Calculated properties

monoclinic ZrO2, Mn substitutional on Zr, charge -2, spin 5/2, about C1 symmetry, nucleus: O with 2 Zr at 1.98 to 2.07 Å and 1 Mn at 2.12 Å, 2.12 Å from the atom with the most spin; hybrid DFT (HSE06); ¹⁷O principal hyperfine coupling constant (smallest in magnitude) -6.19 MHz; ¹⁷O A-tensor eigenvalue of intermediate magnitude -6.65 MHz; largest-magnitude principal value of the ¹⁷O hyperfine tensor -9.32 MHz; core spin-polarisation contribution to A_iso(¹⁷O) 0.53 MHz
zircon-type HfSiO4, H–Si defect pair (H_i–Si_Hf), charge 0, spin 1/2, about C1 symmetry, nucleus: O with 1 Si at 1.61 Å and 1 Hf at 2.05 Å, 2.47 Å from the atom with the most spin; hybrid DFT (HSE06) (remark: this charge is never the stable one); ¹⁷O principal hyperfine coupling constant (smallest in magnitude) -20.3 MHz; ¹⁷O A-tensor eigenvalue of intermediate magnitude -20.4 MHz; largest-magnitude principal value of the ¹⁷O hyperfine tensor -38.9 MHz; core spin-polarisation contribution to A_iso(¹⁷O) 4.51 MHz
monoclinic HfO2, Cu–C defect pair (Cu_i–C_O), charge 0, spin 1/2, on the O site with 4 Hf at a mean 2.20 Å, about C1 symmetry, nucleus: O with 4 Hf at 2.11 to 2.27 Å, 2.73 Å from the atom with the most spin; hybrid DFT (HSE06); ¹⁷O principal hyperfine coupling constant (smallest in magnitude) -5.35 MHz; ¹⁷O A-tensor eigenvalue of intermediate magnitude -5.49 MHz; largest-magnitude principal value of the ¹⁷O hyperfine tensor -13.6 MHz; core spin-polarisation contribution to A_iso(¹⁷O) 2.00 MHz
α-Al2O3, vacancy–Ga defect pair (v_O–Ga_Al), charge -1, spin 1/2, about C1 symmetry, nucleus: O with 3 Al at 1.82 to 1.91 Å and 1 Ga at 2.18 Å, 2.18 Å from the atom with the most spin; hybrid DFT (HSE06); ¹⁷O principal hyperfine coupling constant (smallest in magnitude) -37.0 MHz; ¹⁷O A-tensor eigenvalue of intermediate magnitude -37.1 MHz; largest-magnitude principal value of the ¹⁷O hyperfine tensor -47.7 MHz; core spin-polarisation contribution to A_iso(¹⁷O) 2.01 MHz
α-quartz SiO2 (P3221), Hf on Si's site next to S on O's site, charge -1, spin 1/2, about C1 symmetry, nucleus: O with 2 Si at 1.60 to 1.64 Å, 3.46 Å from the atom with the most spin; hybrid DFT (HSE06) (remark: this charge is never the stable one); ¹⁷O principal hyperfine coupling constant (smallest in magnitude) -88.8 MHz; ¹⁷O A-tensor eigenvalue of intermediate magnitude -89.0 MHz; largest-magnitude principal value of the ¹⁷O hyperfine tensor -101 MHz; core spin-polarisation contribution to A_iso(¹⁷O) 1.18 MHz
ordered Hf0.5Zr0.5O2 (Pc), N–Mg defect pair (N_O–Mg_Hf), polar orthorhombic phase, Hf and Zr in alternate (001) planes, charge +2, spin 1/2, on the O site with 2 Hf and 1 Zr at a mean 2.11 Å, about C1 symmetry, nucleus: O with 2 Hf at 2.12 to 2.21 Å and 2 Zr at 2.13 to 2.29 Å, 2.56 Å from the atom with the most spin; hybrid DFT (HSE06); ¹⁷O principal hyperfine coupling constant (smallest in magnitude) -2.81 MHz; ¹⁷O A-tensor eigenvalue of intermediate magnitude -2.89 MHz; largest-magnitude principal value of the ¹⁷O hyperfine tensor -11.4 MHz; core spin-polarisation contribution to A_iso(¹⁷O) 1.96 MHz
rutile GeO2 (P4_2/mnm), Ag substitutional on Ge, charge -1, spin 1, about D2h symmetry, nucleus: O with 2 Ge at 1.82 to 1.84 Å and 1 Ag at 2.06 Å, 2.06 Å from the atom with the most spin, mean of 4 alike; hybrid DFT (HSE06); ¹⁷O principal hyperfine coupling constant (smallest in magnitude) -26.2 MHz; ¹⁷O A-tensor eigenvalue of intermediate magnitude -26.6 MHz; largest-magnitude principal value of the ¹⁷O hyperfine tensor -71.9 MHz; core spin-polarisation contribution to A_iso(¹⁷O) 12.0 MHz
hexagonal La2O3 (P-3m1), Cr on La's site, charge -2, spin 5/2, about C1 symmetry, nucleus: O with 3 La at 2.35 to 2.36 Å and 1 Cr at 2.63 Å, 2.63 Å from the atom with the most spin; hybrid DFT (HSE06) (remark: this charge is never the stable one; the ground state is unsure); ¹⁷O principal hyperfine coupling constant (smallest in magnitude) -4.14 MHz; ¹⁷O A-tensor eigenvalue of intermediate magnitude -4.54 MHz; largest-magnitude principal value of the ¹⁷O hyperfine tensor -5.27 MHz; core spin-polarisation contribution to A_iso(¹⁷O) 0.14 MHz